At the harmonic transition-state theory on rev-vdW-DF2 level, Ni(CO)(ads) → Ni(ads) + CO(ads) on NiAl(110), mixed Al/Ni termination, Al(CH$_{3}$) precoverage 4.3 nm⁻² (0.94 nm² cell) (remark: this method missed its lab check on clean surfaces' barriers; the barrier may be too high, as the path starts above the reactants' lowest state) shows a decadic logarithm of the forward rate coefficient in s⁻¹ at 200 °C of -6.8, a decadic logarithm of the forward rate coefficient in s⁻¹ at 300 °C of -3.3, a decadic logarithm of the forward rate coefficient in s⁻¹ at 400 °C of -0.9 and a lg(k$_{rev}$/s⁻¹) at 300 °C, site-normalised, unit coverages of 1.8. At the r2SCAN+rVV10 level, the ligand transfer O* + SOBr2 → O-SOBr* + Br*, which hands Br to a top Mg atom (originally bonded to 5 O) on MgO(100) at zero adsorbate coverage (1.41 nm² cell) (remark: not checked against measurements; the ligand ends on another atom) shows a ΔE$_{rxn}$ (separated reactants → product) of -1.44 eV. According to r2SCAN+rVV10, bare SrO-terminated tetragonal SrTiO$_{3}$(001) after adsorption of 2.5 HF per nm² (1.21 nm² cell) has an average Bader charge on added H atoms coordinated to 1 O of 0.62 e and a mean H-O bond distance for added H coordinated to 1 O of 0.985 Å. According to r2SCAN+rVV10, the band of the rock of CH3 bonded to C (mixed with the skeletal bend at CH bonded to two C and O; the 4th highest in wavenumber of 4 such; one mode per cell) at the reacting site after the step AlMe2(OiPr) → AlMe(OiPr)* + Me* on bare Ru(0001) (1.0 nm² cell) (remark: such values missed their lab check in r2SCAN+rVV10; the product may have lower forms) has a harmonic vibrational wavenumber ν̃ of 389 1/cm and a harmonic wavenumber with deuterium substituted for hydrogen of 329 1/cm. According to HISS, the Ag$_{\mathrm{Zr}}$ defect in monoclinic ZrO$_{2}$ (net spin 1 μB at charge -2 and 0 μB at charge -3) (remark: such values missed their lab check) has a PL FWHM (0 K, electron capture, initial charge -2) of 0.50 eV. At the DFT-HSE06 level, a C-on-Si antisite paired with vanadium replacing Si in 4H-SiC in P6$_{3}$mc (4H polytype, charge 0, spin 1/2, on the quasi-cubic site of Si and the quasi-cubic site of Si, about C1 symmetry, nucleus: Si with 4 C at 1.86 to 1.89 Å, 3.13 Å from the atom with the most spin) shows a spin density integrated over the atom's Voronoi cell of 0.006 electrons, a s-orbital spin population in the atom's PAW sphere of 0.002 electrons and an integrated p spin density inside the atomic PAW sphere of 0.003 electrons. At the r2SCAN+rVV10 level, fluorinated wurtzite-phase ZnO(10$\bar{1}$0) in a rearranged configuration carrying F, with O atoms replaced at an areal density of 2.2 nm⁻², each by 2 F (1.34 nm² cell) (remark: a rebuilt layer, which a real surface needn't reach; from a provisional projection) shows an ICOHP before modification, averaged over the intact back bonds to the F and O neighbors of surface Zn that goes on to bind 2 added F of -1.93 eV and a modified-surface average ICOHP of uncleaved back bonds to fluorine and oxygen, for surface zinc bound to 2 of the introduced fluorine atoms of -1.79 eV. According to HSE06 (relaxed in HSE06), an O vacancy in amorphous In-Sn-Zn oxide (In:Sn:Zn = 4:1:1) (mean over sites, Fermi level at the conduction band minimum, against ½O2) (remark: a learned potential made the glass; not checked against measurements; some of its traps are shallow in r2SCAN, and may ionise in a larger cell; at some sites another trap is over 1 eV lower) has a formation energy of the defect in the 0 charge state of 3.19 eV. At the RPBE//rev-vdW-DF2 level, the reaction H$_{2}$* → 2 H* on Si-terminated NiSi$_{2}$(111) precovered with 15.6 Si per nm² (1.15 nm² cell) (remark: not checked against measurements) shows a ΔE$_{r}$ (each adsorbed species calculated separately) of -0.13 eV. According to DFT-r2SCAN, La on Nb's site in Nb2N in P-31m (remark: not checked against measurements) has a dissolution energy of La with elemental bulk La and Nb as reference states of 2.77 eV. According to r2SCAN ΔSCF on r2SCAN+rVV10 geometries, a surface Hf atom (bonded to 5 O and N, and to F of the adsorbate; 1.2 Å below the adsorbate-free surface's top heavy atom; one of 2 alike) beside reacted MoF6 (split into F5Mo (on O) and F (on Hf)) on aminated m-HfO$_{2}$(001) surface with bridging NH$_{2}$ and bridging OH coverages of 3.8 and 3.8 nm⁻², respectively (coverage 0.95 per nm²) (remark: its lab check passed, but had no case like this; the surface is metastable, as it has a lower form; its calibration, in a metal, may not carry over; other products may be lower; less sure for a transition metal in a compound) has an E$_{B}$(Hf 4f7/2) (adsorbate-free surface E$_{vac}$ = 0, calibrated to one experimental line) of 20.66 eV. According to CCSD(T)//ωB97X-D3(BJ), gaseous ZnMe(SiCl3) (name: methyl(trichlorosilyl)zinc) (remark: not checked against measurements) has a vertical ionization potential of 9.55 eV, an adiabatic IE of 8.97 eV, an adiabatic electron affinity (EA_a) of 0.64 eV and an E(neutral) − E(anion) at the anion's equilibrium geometry of 1.60 eV. According to optB88-vdW on rev-vdW-DF2 geometries, an ordered monolayer of the sulfonic acid C10H5F17O3S (R-SO3H → RSO3* + ½ H2, R = 1H,1H,2H,2H-perfluorodecyl) on bare Au(111) (2.75 molecules per nm², 1 per cell) (remark: not checked against measurements; without the herringbone reconstruction) has a grafting energy per molecule from the vapour onto the ungrafted surface (favourable when negative) of -1.32 eV. At the DFT-r2SCAN level, Ge-substituted InSb (F-43m, 1.56% Ge occupancy on the In site, 2.3×10²⁰ cm⁻³) (periodic array of neutral dopants, at the undoped r2SCAN+rVV10 lattice) (remark: not checked against measurements) shows an average relative lattice constant change expected on relaxing the supercell of -0.019 %, a linear lattice strain per unit dopant concentration of -0.83 Å3 and a theoretical band gap change due to dopant-induced lattice strain alone of 0.003 eV. At the optB86b-vdW on r2SCAN geometries level, the Fe$_{\mathrm{Al}}$ defect in titanium aluminum nitride (Ti$_{2}$AlN) in P6$_{3}$/mmc (remark: not checked against measurements) shows a dissolution energy of Fe with elemental bulk Fe and Al as reference states of 1.36 eV. At the r2SCAN+rVV10 level, Cd single atom + V_S(top) + V_S(bottom), nearest pair, in free-standing 1T-ZrS$_{2}$ monolayer (where it lands) (remark: the spin state depends on the k-mesh) shows a Hirshfeld moment on Cd of 0.07 Bohr magnetons and a net spin magnetization of 0.0 Bohr magnetons. At the DFT-r2SCAN level, interstitial H (charge -1) in amorphous In-Ga-Zn oxide (In:Ga:Zn = 1:3:6) (remark: not checked against measurements; a learned potential made the glass; without the cell's charged background, about 0.2 eV higher per unit of positive charge; with the core hole its sign may differ; some sites include a lasting rearrangement of the glass; most sites probably have a lower form) shows a defect-induced change in the average initial-state 1s binding energy of the same oxygen atoms within 4 Å of the defect (mean across 32 sites) of -0.11 eV, a defect-induced change in the average initial-state 1s binding energy of the same oxygen atoms within 4 Å of the defect (minimum across 32 sites) of -0.28 eV and an O 1s core-level shift ΔE$_{B}$ in the initial-state approximation, averaged over all O within 4 Å of the defect and referenced to those atoms without the defect (highest value among 32 sites) of 0.13 eV. At the DFT-r2SCAN level, an O atom (bonded to 1 In and 3 Zn; 2.95 Å from the defect) at an O vacancy with one H 2.6 Å away (charge -1; as H on metal; the missing O was bonded to 2 In and 1 Zn; the metals nearest to the vacant site are In at 1.5 Å, In at 1.9 Å, Zn at 3.3 Å, Zn at 3.4 Å and Zn at 3.5 Å) in amorphous InGaZnO4 of low density (5.53 g/cm³) (remark: not checked against measurements; a learned potential made the glass; the structure isn't a minimum in HSE06; metals trap two of the electrons, and in HSE06 such forms are almost never as stable as charge +1; without the cell's charged background, about 0.2 eV higher per unit of positive charge; with the core hole its sign may differ) shows an O 1s BE shift (initial state only) vs. mean O BE of the defect-free film of 0.18 eV and a change in the atom's initial-state O 1s binding energy on introducing the defect of 0.06 eV. According to PBEsol on HSE06 geometries, the Al$_{\mathrm{Si}}$–B$_{\mathrm{Si}}$ pair in sinoite (Si$_{2}$N$_{2}$O) (charge -1, spin 1/2, about C1 symmetry, nucleus: B with 1 O at 1.46 Å and 3 N at 1.57 to 1.62 Å, part of the defect, 1.62 Å from the atom with the most spin) has an isotropic ¹¹B hyperfine coupling constant of -11.7 MHz, an A$_{dip}$(¹¹B) (A∥ = A$_{iso}$ + 2A_dip) of 1.66 MHz, a boron-11 quadrupole coupling constant (QCC) of 0.30 MHz and a spin density integrated over the atom's Voronoi cell of -0.009 electrons. According to TASK, an O dangling bond (backed by one Si) with added F near the interface of SiO2 on Si0.75Ge0.25(001) strained to Si (5.4 Å into the amorphous SiO2 from interface 1) (remark: one site in one model; one charge is only metastable; a lower structure may be missing; the passivant doesn't stay bonded at the defect; the defect moves or rebonds away from this site; the same calculation in HSE06 missed its lab check) has a thermodynamic charge transition level ε(0/-1) referenced to the Si$_{0.75}$Ge$_{0.25}$ valence band maximum of -1.52 eV and a thermodynamic charge transition level ε(-1/-2) referenced to the Si$_{0.75}$Ge$_{0.25}$ valence band maximum of 0.89 eV. According to transition-state theory on RPBE with rev-vdW-DF2's prefactor, one adsorbed Zn atom on the bare (110) surface of RuAl (remark: the same calculation in r2SCAN+rVV10 missed its lab check on barriers) has a per-path rate constant for hopping in the direction with the second-lowest barrier at 25 °C of 1200 s⁻¹, a per-path rate constant for hopping in the direction with the second-lowest barrier at 100 °C of 85000 s⁻¹, a per-path rate constant for hopping in the direction with the second-lowest barrier at 250 °C of 1.1e+07 s⁻¹ and a per-path rate constant for hopping in the direction with the second-lowest barrier at 400 °C of 1.7e+08 s⁻¹. According to HSE06 (relaxed in HSE06), O vacancy in amorphous In–Ta–O with a cation ratio In:Ta of 5:1 (mean over sites, Fermi level at the conduction band minimum, against ½O2) (remark: a learned potential made the glass; not checked against measurements; single trapped electrons weren't searched, and may be lower in hybrids; some of its traps are shallow in r2SCAN, and may ionise in a larger cell; at some sites another trap is over 1 eV lower) has a formation energy of the defect in the 0 charge state of 3.35 eV. At the DFT-r2SCAN level, a Zn atom (bonded to 3 O; to 4 O without the defect; 1.61 Å from the defect) at an O vacancy (charge 0; the missing O was bonded to 4 Zn; nearest metals Zn at 1.6 Å, Zn at 1.7 Å, Zn at 1.7 Å, Zn at 2.0 Å and Zn at 3.1 Å) in amorphous GaZnO_x (Ga/Zn = 1/5) (remark: such values missed their lab check; a learned potential made the glass) shows a ⁶⁷Zn NQCC (C_Q) of 28.2 MHz and an electric field gradient asymmetry parameter of 0.19. At the HISS level, the Vac$_{\mathrm{Ga}}$–H$_{\mathrm{i}}$ pair in β-Ga$_{2}$O$_{3}$ in C2/m (on the Ga site with 4 O neighbours at a mean 1.84 Å, net spin 1 μB at charge -1 and 0 μB at charge -2, in a metastable form at charge -2) (remark: such values missed their lab check) shows an E$_{em}$ for electron capture at q = -1 (vertical, if radiative) of 1.05 eV and a vertical absorption energy for exciting an electron from the defect at charge -2 to the conduction band of 3.88 eV. According to B3LYP-D4/C-PCM, the first transition state in the aqueous oxidation of the Si-H bond of SiH(GeH3)(OH)-H (a cluster model of SiGe) by HO2⁻ (3 further explicit waters, etchant at 1 mol/L, multistep oxidation; at this point: Si-O forms) has a r(Si–H_leaving) of 1.505 Å, a magnitude of the imaginary wavenumber of 83 1/cm, a forming Si–O bond distance of 2.409 Å and an angle between the incoming and leaving groups at the reaction center of 176 degrees. According to r2SCAN+rVV10, the reaction C(CH3)3* → H* + CH2C(CH3)2(g) (β-hydride elimination; the group's β H atom goes to a surface Sb atom that is bonded to its site) at two bonded surface atoms (Ga-C(CH3)3 and bare Sb) on otherwise clean GaSb(110) surface (1.58 nm² cell) (remark: not checked against measurements) has a reaction energy ΔE$_{r}$ to the isolated products of 1.38 eV, a ΔE$_{rxn}$ (adsorbed products, before desorption) of 1.28 eV and an E$_{des}$ of the gaseous product of 0.10 eV. At the RPBE at r2SCAN's lattice level, the Al$_{\mathrm{Y}}$–Ge$_{\mathrm{Y}}$ pair in cubic Y$_{2}$O$_{3}$ (charge +1, C1 symmetry) shows an interatomic distance d_Al–O from the defect Al, averaged over 2 adjacent O atoms of 1.871 Å. According to DFT (LDA), layered hexagonal AlN co-doped with 8.33 cat% Zn and 8.33 cat% Zr, held flat (clamped to the wurtzite phase's (0001) plane at -3% biaxial strain, one quasi-random Al40Zn4Zr4N48 cell) (remark: the same calculation in HSE06 missed its lab check) has a theoretical energy gap (counting any defect levels) of 1.85 eV. At the DFT-r2SCAN level, a Zn atom (neighbours O at 1.87, 1.91, 2.03 and 2.05 Å; nearest metal Zn at 2.72 Å; 6.49 Å from the defect) at an O vacancy holding one H (charge 0; as H on metal; the missing O was bonded to 2 Ga and 1 Zn; nearest metals Ga at 1.8 Å, Ga at 1.9 Å, Zn at 3.3 Å, Ga at 3.3 Å and Ga at 3.3 Å) in amorphous GaZnO_x (Ga/Zn = 2/1) (remark: a learned potential made the glass; the structure isn't a minimum in HSE06; it may ionize in a larger cell; this form is never the stable one in HSE06) shows a s-orbital spin population in the atom's PAW sphere of 0.003 electrons, a p component of the local spin magnetization in the PAW sphere of 0.002 electrons and an atomic d spin population ρ$_{d}$ within the PAW radius of 0.001 electrons. At the rev-vdW-DF2//r2SCAN+rVV10 level, OH on F-terminated Si(111), all top-layer Si dangling bonds capped by F (coverage 0.87 per nm², intact) (remark: not checked against measurements; an idealized termination; a bond of the surface opens) shows an adsorption energy, negative when adsorption is favourable of -2.65 eV. At the r2SCAN on r2SCAN+rVV10 geometries level, a surface O atom (bonded to H and Si, and to Hf of the adsorbate; 3.3 Å below the adsorbate-free surface's top heavy atom; one of 2 alike) beside intact adsorbed HfF4 on a-SiO$_{2}$ capped with 2.1 trimethylsiloxy and 2.1 OH groups per nm² (coverage 0.69 per nm²) (remark: one small patch, and a learned potential made the glass; the surface is metastable, as it has a lower form) shows a ground-state Bader charge of O of -1.47 e, a final-state Bader charge of O, including the core-hole charge of -1.03 e and a highest minus lowest initial-state O 1s core-level shift (CLS) among like atoms of 0.25 eV. According to RPBE at r2SCAN's lattice, Fe on Ga's site next to Si on Ga's site in wurtzite GaN in P63mc (charge 0, C1 symmetry, local vibrational mode: the highest of 8, mainly a stretch of N-Si) has an ω$_{harm}$ of 827 1/cm.